{"compound": "monoclinic HfO2", "system": "interstitial Fe atom, charge 0, spin 1, about C1 symmetry, nucleus: O with 3 Hf at 2.06 to 2.11 Å, 2.41 Å from the atom with the most spin", "method": "HSE", "isotropic ¹⁷O hyperfine coupling a [MHz]": -10.9, "axial ¹⁷O hyperfine coupling b (A∥ = a + 2b) [MHz]": -2.03, "quadrupole coupling eQVzz/h of ¹⁷O [MHz]": -0.98, "field-gradient asymmetry η": 0.88, "net spin on the atom (in its Voronoi cell) [electrons]": 0.009, "net s spin on the atom (in its PAW sphere) [electrons]": 0.003}
{"compound": "dissociation of adsorbed CF into C* and F* on Cu(111)", "method": "r²SCAN+rVV10//rev-vdW-DF2", "remark": "the same calculation in rev-vdW-DF2 missed its lab check", "activation barrier from the adsorbed reactant [eV]": 1.66}
{"compound": "an intermediate of the gas-phase oxidative addition Ru(CH2CHCH2)2 + H2 → RuH2(CH2CHCH2)2", "system": "singlet, with both the old and the new bonds", "method": "PBE0-D3(BJ)//ωB97X-D3(BJ)", "remark": "not checked against measurements", "enthalpy at 298 K relative to the separated reactants [kJ/mol]": -68.6}
{"compound": "ligand substitution in aqueous medium ([Ge(C2O4)(OH)2(H2O)2] + C2H2O4 ⇄ [Ge(C2O4)2(H2O)2] + 2 H2O)", "system": "ligand, in any protonation state: oxalate", "method": "r²SCAN-D4/SMD//B3LYP-D4 with no outer waters", "remark": "not checked against measurements, and ωB97M-V/SMD's mean absolute error on binding constants is 8.1 log units", "log10 of the equilibrium constant at 25 °C": 2.9}
{"compound": "3-layer stack of H-MoTe2 in AbA CaC AcA stacking", "system": "stacking listed bottom to top, anions in uppercase", "method": "LDA", "remark": "not checked against measurements", "lattice constant (fixed at the lone layer's) [Å]": 3.465, "electrostatic potential step (vacuum above minus below) [mV]": 68.9, "out-of-plane 2D polarization (positive upward) [pC/m]": 0.610}
{"compound": "perovskite BaTiO3 with 2 La for Ba and 1 Ba vacancy in 8 formula units", "system": "lowest arrangement found, stress-free, space group Cm, pseudocubic axes a ≤ b ≤ c", "method": "GGA-PBEsol", "remark": "not checked against measurements; functionals disagree on how polar it is; includes local shifts around the defects", "mean polar displacement of Ti along a [Å]": 0.064, "mean polar displacement of Ti along b [Å]": 0.071, "mean polar displacement of Ti along c [Å]": 0.071}
{"compound": "Li7Sn2", "space_group": "Cmmm", "system": "r²SCAN meta-GGA geometry, axes labelled b, a, c from longest to shortest", "method": "PBEsol + Boltzmann transport with a constant mean free path", "remark": "the same calculation in r2SCAN missed its lab check; so anisotropic that a polycrystal's value can lie far from the mean", "apparent carrier density from the size of the mean Hall coefficient at 295 K [×10²² cm⁻³]": 2.47, "Hall mobility at 295 K per nm of mean free path [cm²/(V s)]": 0.568}
{"compound": "C2H2(ads) → 2 CH(ads) on IrAl(110) with Al/Ir termination", "method": "harmonic transition-state theory on optB88-vdW//rev-vdW-DF2", "remark": "the same calculation in rev-vdW-DF2 missed its lab check on barriers", "log10 of the forward rate constant in s⁻¹ (200 °C)": -7.3, "log10 of the forward rate constant in s⁻¹ (300 °C)": -3.7, "log10 of the forward rate constant in s⁻¹ (400 °C)": -1.2, "log10 of the backward rate constant in s⁻¹ (300 °C, per site at unit coverages)": 5.5, "log10 of the reaction probability per collision from the gas (300 °C)": 0.0}
{"compound": "the gas-phase dissociative electron attachment e⁻ + ZrOBr2 → ZrOBr + Br⁻", "method": "CCSD(T)//ωB97X-D3(BJ)", "remark": "not checked against measurements", "thermochemical threshold energy at 0 K [eV]": 1.16}
{"compound": "amorphous SiO2 on amorphous InGaZnO4 (model 2)", "system": "O atom (bonded to 2 Si at 1.67 to 1.73 Å and 1 In at 2.26 Å; 5.1 Å from the defect's centre; 1.8 Å into the amorphous SiO2 from the interface) at an O vacancy (charge 0; 0.4 Å into the amorphous SiO2 from the interface) in a stack", "method": "r²SCAN ΔSCF on HSE06 geometries", "remark": "atoms' shifts narrowly missed their lab check; one small model of the interface; includes a wider rearrangement of the stack", "core-level O 1s binding-energy shift (relative to the same atom without the defect) [eV]": 0.70}
{"compound": "2H-WS2", "space_group": "P63/mmc", "system": "interstitial B", "method": "r²SCAN+rVV10", "remark": "this charge state isn't settled", "Bader charge of the B atom (defect charge -2) [e]": 0.20}
{"compound": "4H-SiC", "space_group": "P63mc", "system": "interstitial Ti, 4H polytype, charge +2, spin 1, about C3v symmetry, nucleus: Ti with 6 C at 2.09 to 2.34 Å and 6 Si at 2.22 to 2.53 Å, part of the defect and with the most spin", "method": "r²SCAN on HSE06 geometries", "net spin on the atom (in its Voronoi cell) [electrons]": 1.089}
{"compound": "gaseous InCl3", "method": "RPBE//r²SCAN+rVV10", "remark": "only r2SCAN+rVV10 has a lab check's verdict", "dimerisation energy (per dimer, negative if bound) [eV]": -0.77}
{"compound": "clean W(110) surface", "system": "reaction [C2H3O2]* + MoF6 → F* + [C2H3O2]MoF5* at a full inhibitor layer of acetic acid (bound by AcOH → C2H3O2* + ½ H2; 7.4 per nm²), 1.48 nm² surface unit cell", "method": "optB88-vdW//r²SCAN+rVV10", "remark": "not checked against measurements", "transition-state energy (relative to the separated reactants) [eV]": 1.78, "reaction energy (from the separated reactants to the adsorbed products) [eV]": -0.68}
{"compound": "amorphous InGaZnO4 of low density (5.53 g/cm³)", "system": "In atom (neighbours O at 2.15, 2.20, 2.23, 2.24 and 2.27 Å; H at 1.93 Å; nearest metal In at 3.15 Å; 1.93 Å from the defect) at interstitial H (charge -1; as H on metal; nearest metals In at 1.9 Å, In at 2.0 Å, In at 3.6 Å, In at 3.7 Å and In at 3.7 Å)", "method": "r²SCAN", "remark": "such values missed their lab check, which had only other elements; a learned potential made the glass; usually not the lowest form at this charge", "quadrupole coupling C_Q of ¹¹⁵In [MHz]": -126, "field-gradient asymmetry η": 0.60}
{"compound": "bare Mo(110)", "system": "O atom (bonded to Ru, and to 3 Mo of the surface; one of 3 alike) of intact adsorbed RuO4, coverage 0.89 per nm²", "method": "RPBE ΔSCF on r²SCAN+rVV10 geometries", "remark": "its lab check passed, but had no case like this; partly dissociated, with a bond stretched by over 18%; at best metastable, as a reacted form is lower", "core-level O 1s binding energy (from the Fermi level, calibrated to one measured line) [eV]": 530.92}
{"compound": "HBr adsorbed on N-terminated ε-TaN(10-11)", "method": "rev-vdW-DF2", "remark": "this method missed its lab check", "adsorption energy (negative if bound) [eV]": -0.85}
{"compound": "8-formula-unit anatase TiO2 cell containing 1 substitutional Ba_Ti and 2 interstitial H_i", "system": "lowest-energy ordering found, stress-free Cm structure, ideal anatase setting with a ≤ b, clamped single-domain response at 0 K", "method": "r²SCAN+rVV10 with PBEsol's Born charges and ε∞", "remark": "this method missed its lab check", "mean static permittivity": 37.1, "static permittivity along a": 47.3, "static permittivity along b": 39.6, "static permittivity along c": 24.3}
{"compound": "germanium-doped tetragonal ZrO2 (P42/nmc) with 3.12% of cation sites taken by Ge and 3.12% of O sites empty without charge compensation", "system": "unstressed, disorder represented by a single Zr31GeO62 quasirandom cell", "method": "r²SCAN+rVV10", "remark": "not checked against measurements", "Hill bulk modulus [GPa]": 183, "Hill shear modulus [GPa]": 56}
{"compound": "aqueous cleavage of the Si-O bond of Si(OSiH3)2(SiH3)-OSiH3 (a cluster model of silicon's native oxide) by HF with H3O⁺", "system": "extra explicit H2O: 3, etchant: 1 mol/L, preassociated, mechanism: associative", "method": "PBE0-D3(BJ)/SMD//B3LYP-D4", "remark": "this method missed its lab check", "Gibbs energy of the reactant complex relative to the separated reactants (25 °C) [kJ/mol]": 36.1, "Gibbs energy of the first transition state relative to the separated reactants (Si-F forms and 3 H transfers, 25 °C) [kJ/mol]": 68.6, "Gibbs energy of the first intermediate relative to the separated reactants (adduct, 25 °C) [kJ/mol]": 54.9, "Gibbs energy of the second intermediate relative to the separated reactants (adduct, 25 °C) [kJ/mol]": 54.1, "Gibbs energy of the second transition state relative to the separated reactants (Si-O breaks, 25 °C) [kJ/mol]": 65.1, "Gibbs energy of the product complex relative to the separated reactants (25 °C) [kJ/mol]": 25.5}
{"compound": "Au5Sn", "space_group": "R32", "system": "relaxed using the r2SCAN functional", "method": "GGA-PBEsol", "product ρλ of resistivity and mean free path (constant mean free path, along a) [×10⁻¹⁶ Ω m²]": 11.2, "product ρλ of resistivity and mean free path (constant mean free path, along c) [×10⁻¹⁶ Ω m²]": 15.8, "product ρλ of resistivity and mean free path (constant mean free path, from the conductivity's mean over directions) [×10⁻¹⁶ Ω m²]": 12.4}
{"compound": "Hf0.5Zr0.5O2 in the monoclinic P21/c phase with cation-site fractions of 3.12% Y and 3.12% Sc and a compensating O-site vacancy fraction of 1.56%", "system": "unstressed, disorder represented by a single Hf15Zr15YScO63 quasirandom cell", "method": "r²SCAN+rVV10", "density [g/cm³]": 7.738, "effective polar phonon frequency [cm-1]": 346}
{"compound": "the reaction RhCp(CO)2* + H* → Rh(CO)2* + CpH* on Si-terminated MnP-type RhSi(011) (axes b < a < c)", "method": "harmonic transition-state theory on optB88-vdW//rev-vdW-DF2", "remark": "the same calculation in rev-vdW-DF2 missed its lab check on barriers; the path may rise further; a lower path, on which other bonds change too, may exist; only an estimate, as no saddle converged", "log10 of the forward rate constant in s⁻¹ (200 °C, per site at unit coverages)": 0.7, "log10 of the forward rate constant in s⁻¹ (300 °C, per site at unit coverages)": 2.8, "log10 of the forward rate constant in s⁻¹ (400 °C, per site at unit coverages)": 4.2, "log10 of the backward rate constant in s⁻¹ (300 °C, per site at unit coverages)": -8.1}
{"compound": "Ni(acac)2 adsorbed on Al/Ni-terminated NiAl(110)", "system": "acac: acetylacetonate", "method": "r²SCAN+rVV10//rev-vdW-DF2", "remark": "the same calculation in rev-vdW-DF2 missed its lab check on binding energies", "harmonic free energy of adsorption at 10 Pa (200 °C) [eV]": -1.00, "harmonic free energy of adsorption at 10 Pa (300 °C) [eV]": -0.72, "harmonic free energy of adsorption at 10 Pa (400 °C) [eV]": -0.45}
{"compound": "Al2O3 on As-terminated In0.5Ga0.5As(001)", "system": "added O atom (bonded to 1 H at 0.99 Å, 1 Ga at 1.95 Å and 1 In at 2.25 Å; 4.9 Å into the In0.5Ga0.5As from the interface) at O on As's site with added H (charge 0; 4.4 Å into the In0.5Ga0.5As from the interface) in a stack", "method": "PBEsol ΔSCF on HSE06 geometries", "remark": "atoms' shifts narrowly missed their lab check; one small model of the interface; the alloy is an ordered stand-in; includes this model's interface dipole", "core-level O 1s binding-energy shift (relative to the mean line inside the amorphous Al2O3 without the defect) [eV]": -1.40, "initial-state part of the O 1s shift (relative to the mean line inside the amorphous Al2O3 without the defect) [eV]": -0.01, "final-state (screening) part of the O 1s shift (relative to the mean line inside the amorphous Al2O3 without the defect) [eV]": -1.39}
{"compound": "the gas-phase dissociation TeH(NCO) → TeH + NCO", "method": "PBE0-D3(BJ)//ωB97X-D3(BJ)", "remark": "not checked against measurements", "bond dissociation energy at 0 K [eV]": 2.43}
{"compound": "borazine adsorbed on α-cristobalite SiO2(101) with 4.9 single silanols per nm²", "system": "molecular adsorbate, areal density 0.61 nm⁻²", "method": "r²SCAN+rVV10", "net Bader charge on the adsorbate [e]": 0.05, "vacuum level shift on adsorption [eV]": -0.24}
{"compound": "MoF6 adsorbed on Ge(100)-(2×1), with one Cl on each dimer atom", "system": "coverage 0.78 per nm², intact", "method": "r²SCAN+rVV10", "remark": "the gap nearly closes, so it's sensitive to the cell and method", "net Bader charge on the adsorbate [e]": -0.06, "vacuum level shift on adsorption [eV]": -0.02}
{"compound": "AlN", "space_group": "P6_3mc", "system": "(0001) I1 intrinsic stacking fault, hole concentration 2×10²⁰ cm⁻³", "method": "LDA on r²SCAN geometries", "remark": "not checked against measurements", "fault energy [mJ/m²]": 99.3}
{"compound": "Ga-Zn-O in the amorphous phase (Ga:Zn at. ratio 1:5)", "system": "O atom (bonded to 2 Ga and 1 Zn; 3.10 Å from the defect) at an O vacancy holding one H (charge -1; as H on metal; the missing O was bonded to 1 Ga and 2 Zn; nearest metals Zn at 1.8 Å, Zn at 2.1 Å, Zn at 2.7 Å, Zn at 2.7 Å and Ga at 2.9 Å)", "method": "LAK on r²SCAN geometries", "remark": "such values missed their lab check; a learned potential made the glass; metals trap two of the electrons, and in HSE06 such forms are almost never as stable as charge +1", "quadrupole coupling C_Q of ¹⁷O [MHz]": 4.23}
{"compound": "the reaction Al(acac)Cl* → AlCl* + acac* on Al-terminated θ-CuAl2(001)", "system": "acac: acetylacetonate", "method": "RPBE//rev-vdW-DF2", "remark": "the surface itself rearranges; DFT didn't follow the whole path", "activation barrier from the adsorbed reactant [eV]": 0.79}
{"compound": "the reaction AlBr2Cl* → AlBrCl* + Br* on Al-terminated Al3Ta(110)", "method": "rev-vdW-DF2", "remark": "this method missed its lab check", "activation barrier from the adsorbed reactant [eV]": 0.45, "energy of the transition state relative to the gas-phase reactant [eV]": -1.96}